Calculated properties

crystal & symmetry & case & functional & remark & off-center displacement of Zn [angstrom] \\
\hline
4H-SiC & P63mc & Zn on Si's site, 4H polytype, hexagonal (h) Si site, charge -1, 1 unpaired electron & DFT-r2SCAN & rough, as its electronic state depends on the k-points & 0.07 \\